We ran rMS-RPBEl on MnAs2Se2 (P-3m1, No. 164) and found that its DOS within ~0.2 eV of EF is 0.418 states/eV per atom and its maximum spin magnetic moment on a single atom is 2.545 Bohr magnetons.
We ran r²SCAN+rVV10 on SrCuO2 (Cmcm) (+1% uniaxial strain along [010]) and found that its DOS within ~0.2 eV of EF is 0.364 states/eV per atom, its spin polarisation near the Fermi level is -65.45 %, its maximum spin magnetic moment on a single atom is 0.564 Bohr magnetons, its total energy per atom referenced to zero strain is 0.543 meV atom⁻¹ and its applied uniaxial stress (σ > 0 for tension) is 1.322 GPa.
When In2Al2NAs3 (Amm2, No. 38) is calculated with PBEsol (remark: doubtful: the average over energy may be far from the value at the Fermi level itself, and can even change the other way), the DOS within ~0.2 eV of EF is 0.126 states/eV per atom.
When Ta2CoNiSi4 (Pm) is calculated with r²SCAN, the DOS within ~0.2 eV of EF is 0.381 states/eV per atom.
We ran optB86b-vdW on VFeIrNi (Pmmm, No. 47) (ε_biax = +1% in the (001) plane) (remark: doubtful) and found that its DOS within ~0.2 eV of EF is 0.640 states/eV per atom, its ⟨vF⟩ is 3.128 10⁵ m/s, its spin polarisation near the Fermi level is -39.34 % and its maximum spin magnetic moment on a single atom is 2.012 Bohr magnetons.
We ran MVS on YPt7 (Fm-3m, No. 225) (keeping the ScPt7 lattice) (remark: doubtful) and found that its DOS within ~0.2 eV of EF is 0.856 states/eV per atom.
We ran r²SCAN+rVV10 on PdAgCu3 (C2/c, No. 15) and found that its DOS within ~0.2 eV of EF is 0.287 states/eV per atom.
We ran r²SCAN+SOC on Na2Ga2GeSn (P-6m2) (remark: doubtful) and found that its DOS within ~0.2 eV of EF is 0.325 states/eV per atom.
When Cd6Cu (R-3, No. 148) is calculated with AM05 (remark: doubtful: it relaxed to a cell whose proportions differ from the given one's by over 8%), the DOS within ~0.2 eV of EF is 0.349 states/eV per atom.
We ran r²SCAN on Cr3Pd (Pm-3n, No. 223) and found that its DOS within ~0.2 eV of EF is 1.342 states/eV per atom.
When MnPt7 (Cmmm, No. 65) (ε_biax = -0.75% in the (001) plane) is calculated with PBEsol, the DOS within ~0.2 eV of EF is 1.218 states/eV per atom, the spin polarisation near the Fermi level is 21.74 %, the maximum spin magnetic moment on a single atom is 3.601 Bohr magnetons, the total energy per atom referenced to zero strain is 1.517 meV atom⁻¹ and the mean biaxial stress (tension positive) is -2.223 GPa.
We ran HISS on LaAu4Al3 (P4/mmm, No. 123) (keeping the LaAu4Ga3 lattice) (remark: doubtful) and found that its DOS within ~0.2 eV of EF is 0.443 states/eV per atom.
We ran HSE03 on Zr4SnC2Se (P-6m2, No. 187) and found that its DOS within ~0.2 eV of EF is 0.329 states/eV per atom.
We ran HSE06 on Ba2IrO6 (Fm-3m, No. 225) (ε_biax = +1.5% in the (110) plane) (remark: doubtful: the cells may be in different spin or electronic states, so their differences needn't come from the stated change) and found that its DOS within ~0.2 eV of EF is 0.476 states/eV per atom, its total energy per atom referenced to zero strain is 1.407 meV atom⁻¹ and its mean biaxial stress (tension positive) is 1.185 GPa.
We ran PBEsol on GeSe (P63/mmc, No. 194) (ε_biax = -1.2% in the (10-10) plane) and found that its DOS within ~0.2 eV of EF is 0.247 states/eV per atom, its ⟨vF⟩ is 4.898 10⁵ m/s, its total energy per atom referenced to zero strain is 1.992 meV atom⁻¹ and its mean biaxial stress (tension positive) is -1.228 GPa.
We ran PBEsol on Sc5In4Ge (P4/mmm, No. 123) (+3% (110) biaxial strain, out-of-plane dimension fixed) and found that its DOS within ~0.2 eV of EF is 1.116 states/eV per atom, its total energy per atom referenced to zero strain is 18.60 meV atom⁻¹ and its mean biaxial stress (tension positive) is 4.566 GPa.
We ran r²SCAN on NbCo2Cu3Al2 (P3m1, No. 156) (keeping the NbIr2Cu3Al2 lattice) and found that its DOS within ~0.2 eV of EF is 0.762 states/eV per atom.
When Sc4BiSe3 (Pmmm, No. 47) (uniaxially strained by +2.4% along [010]) is calculated with HLE17, the DOS within ~0.2 eV of EF is 0.735 states/eV per atom.
When SrCd2Au2Al2 (R-3m, No. 166) is calculated with TPSS, the DOS within ~0.2 eV of EF is 0.416 states/eV per atom.
When Ni4Al5 (P-1, No. 2) is calculated with HSE06, the DOS within ~0.2 eV of EF is 0.225 states/eV per atom.
When ordered Ta0.5Nb0.5W (Pmmm, No. 47) (ε_biax = -1.5% in the (001) plane) is calculated with PBEsol, the DOS within ~0.2 eV of EF is 0.635 states/eV per atom, the ⟨vF⟩ is 7.349 10⁵ m/s, the total energy per atom referenced to zero strain is 8.965 meV atom⁻¹ and the mean biaxial stress (tension positive) is -5.907 GPa.
We ran PBEsol on W2Pt3 (P3m1, No. 156) (under 12 GPa pressure) and found that its DOS within ~0.2 eV of EF is 0.761 states/eV per atom.
We ran BLYP on K2IrCl2Br4 (I4/mmm) (remark: doubtful: the smearing may have much effect on the result) and found that its DOS within ~0.2 eV of EF is 0.881 states/eV per atom, its spin polarisation near the Fermi level is -9.06 % and its maximum spin magnetic moment on a single atom is 0.116 Bohr magnetons.
We ran r²SCAN on NiAu2 (C2/m) and found that its DOS within ~0.2 eV of EF is 0.568 states/eV per atom, its spin polarisation near the Fermi level is -49.04 % and its maximum spin magnetic moment on a single atom is 0.669 Bohr magnetons.